Calculated properties

Q: What does PBE0-D3(BJ)//ωB97X-D3(BJ) give for the gas-phase dissociative ionization e⁻ + AlMe2(OCH2CF3) → AlMe(OCH2CF3)⁺ (rearranged) + CH3 + 2 e⁻ (remark: not checked against measurements)?
A: The thermochemical threshold energy at 0 K is 9.58 eV.

Task: estimate the ωB97M-V//ωB97X-D3(BJ) result for the gas-phase dissociative electron attachment e⁻ + InMe3(OH2) → InMe3⁻ + H2O (remark: not checked against measurements).
Answer: thermochemical threshold energy at 0 K 0.19 eV

Task: estimate the PBE0-D3(BJ)//ωB97X-D3(BJ) result for the gas-phase dissociative electron attachment e⁻ + ZrF(NMe2) → ZrF + NMe2⁻ (remark: not checked against measurements; a ground state's spin is unsure).
Answer: thermochemical threshold energy at 0 K 3.59 eV

Task: estimate the r2SCAN-D4//ωB97X-D3(BJ) result for the reaction Al(SiH3)Cl(g) + e⁻ → AlCl⁺(g) + SiH3(g) + 2e⁻ (remark: not checked against measurements).
Answer: thermochemical threshold energy at 0 K 10.17 eV

Q: What does B2GP-PLYP-D3(BJ)//ωB97X-D3(BJ) give for the SbClBr⁻ + Cl dissociation channel of electron attachment to an isolated SbCl2Br molecule (remark: not checked against measurements; a ground state's spin is unsure)?
A: The thermochemical threshold energy at 0 K is 1.39 eV.

Task: estimate the B2GP-PLYP-D3(BJ)//ωB97X-D3(BJ) result for ion-pair production in the gas phase (e + WCl5(OH2) → WCl4(OH2)⁺ + Cl⁻ + e) (remark: not checked against measurements).
Answer: thermochemical threshold energy at 0 K 6.84 eV

Task: estimate the B2GP-PLYP-D3(BJ)//ωB97X-D3(BJ) result for the gas-phase ion-pair formation e⁻ + SiF3(NHMe) → SiF2(NHMe)⁺ + F⁻ + e⁻ (remark: not checked against measurements).
Answer: thermochemical threshold energy at 0 K 10.84 eV

Task: estimate the PBE0-D3(BJ)//ωB97X-D3(BJ) result for Cl⁻ production by DEA to gas-phase OsOCl4 with OsOCl3 as the neutral fragment (remark: not checked against measurements).
Answer: thermochemical threshold energy at 0 K -1.18 eV

Task: estimate the PBE0-D3(BJ)//ωB97X-D3(BJ) result for the gas-phase dissociative ionization e⁻ + Ru(CO)2(PH3) → Ru(CO)2 + PH3⁺ + 2 e⁻ (remark: not checked against measurements).
Answer: thermochemical threshold energy at 0 K 11.18 eV

Task: estimate the B2GP-PLYP-D3(BJ)//ωB97X-D3(BJ) result for the gas-phase dissociative electron attachment e⁻ + GaMe(OSiH3) → GaMe + SiH3O⁻ (remark: not checked against measurements).
Answer: thermochemical threshold energy at 0 K 0.07 eV

Task: estimate the r2SCAN-D4//ωB97X-D3(BJ) result for the gas-phase dissociative electron attachment e⁻ + AlF3(SMe2) → AlF2(SMe2) + F⁻ (remark: not checked against measurements).
Answer: thermochemical threshold energy at 0 K 3.59 eV

Task: estimate the ωB97M-V//ωB97X-D3(BJ) result for the gas-phase ion-pair formation e⁻ + TaCl4(OiPr) → TaCl4⁻ + OiPr⁺ (rearranged) + e⁻ (remark: not checked against measurements; a ground state's spin is unsure).
Answer: thermochemical threshold energy at 0 K 7.76 eV

Task: estimate the B2GP-PLYP-D3(BJ)//ωB97X-D3(BJ) result for the gas-phase dissociative electron attachment e⁻ + W(OMe)3 → W(OMe)2 + OCH3⁻ (remark: not checked against measurements; a ground state's spin is unsure).
Answer: thermochemical threshold energy at 0 K 2.18 eV

Q: What does PBE0-D3(BJ)//ωB97X-D3(BJ) give for the TaH2⁻ + Cl dissociation channel of electron attachment to an isolated TaH2Cl molecule (remark: not checked against measurements; a ground state's spin is unsure)?
A: The thermochemical threshold energy at 0 K is 4.39 eV.

Q: What does r2SCAN-D4//ωB97X-D3(BJ) give for the gas-phase ion-pair formation e⁻ + CuCl(PMe3) → CuCl⁻ + PMe3⁺ + e⁻ (remark: not checked against measurements)?
A: The thermochemical threshold energy at 0 K is 8.56 eV.

Q: What does B2GP-PLYP-D3(BJ)//ωB97X-D3(BJ) give for the gas-phase dissociative ionization e⁻ + Ta(OMe)4 → Ta(OMe)3⁺ + OCH3 + 2 e⁻ (remark: not checked against measurements)?
A: The thermochemical threshold energy at 0 K is 9.49 eV.

Task: estimate the B2GP-PLYP-D3(BJ)//ωB97X-D3(BJ) result for the gas-phase dissociative electron attachment e⁻ + TiClI → TiI⁻ + Cl (remark: not checked against measurements).
Answer: thermochemical threshold energy at 0 K 3.77 eV

Task: estimate the ωB97M-V//ωB97X-D3(BJ) result for H⁻ production by DEA to gas-phase BH2(CO) with BH(CO) as the neutral fragment (remark: not checked against measurements).
Answer: thermochemical threshold energy at 0 K 3.05 eV

Q: What does ωB97M-V//ωB97X-D3(BJ) give for the gas-phase dissociative ionization e⁻ + SiMe3(dmp) → SiMe2(dmp)⁺ + CH3 + 2 e⁻ (dmp: 3-dimethylaminopropyl) (remark: not checked against measurements)?
A: The thermochemical threshold energy at 0 K is 7.48 eV.

Task: estimate the CCSD(T)//ωB97X-D3(BJ) result for the gas-phase dissociative electron attachment e⁻ + BH(OMe) → B(OMe) + H⁻ (remark: not checked against measurements).
Answer: thermochemical threshold energy at 0 K 1.56 eV

Task: estimate the ωB97M-V//ωB97X-D3(BJ) result for the gas-phase dissociative ionization e⁻ + SeMeBr → SeMe + Br⁺ + 2 e⁻ (remark: not checked against measurements).
Answer: thermochemical threshold energy at 0 K 13.79 eV

Q: What does r2SCAN-D4//ωB97X-D3(BJ) give for the gas-phase dissociative ionization e⁻ + nPrNH2 → CH3CH2CHNH2⁺ + H + 2 e⁻ (parent molecule: propylamine)?
A: The thermochemical threshold energy at 0 K is 9.30 eV.

Task: estimate the ωB97M-V//ωB97X-D3(BJ) result for dissociative electron capture by gaseous SnCl2(NH2)2 to form the SnCl2(NH2)⁻ anion and neutral NH2 (remark: not checked against measurements).
Answer: thermochemical threshold energy at 0 K -0.36 eV

Task: estimate the CCSD(T)//ωB97X-D3(BJ) result for the gas-phase dissociative electron attachment e⁻ + PtBr3 → PtBr2⁻ + Br (remark: not checked against measurements).
Answer: thermochemical threshold energy at 0 K -2.10 eV